DFT results

When Mn₂SiTe₄ (space group Pccm) is calculated with r2SCAN+rVV10, the net magnetization is 0.00 μ_B/atom.
We ran r2SCAN+U on V₂Fe₂O₇ (space group C2/c) and found that its net magnetization is 0.00 μ_B/atom.